Calculated properties

* CaF2-type platinum dialuminide: PBEsol bulk modulus B_0 139 GPa
* zinc oxide (ZnO) (space group #166), on the lattice of NiO: PET-OMat-S (machine-learned potential) bulk modulus B_0 227 GPa [experiment: unstrained ZnO (hexagonal, P63mc): bulk modulus = 143 GPa (polycrystal, 293 K)]
* YTaO4 (space group I41md): SevenNet-0 (machine-learned potential) bulk modulus B_0 171 GPa
* Hf3Co3Ge2Si (space group P-6): SevenNet-0 (machine-learned potential) bulk modulus B_0 164 GPa
* TiAgAl (space group P3m1): PBE bulk modulus B_0 100 GPa
* TaNbC2 (space group #123): RPBE bulk modulus B_0 304 GPa
* HfNiGe (space group #216): PET-OMat-S (machine-learned potential) bulk modulus B_0 142 GPa
* Cd2AsCl (space group #156): PBE+D3(BJ) bulk modulus B_0 31 GPa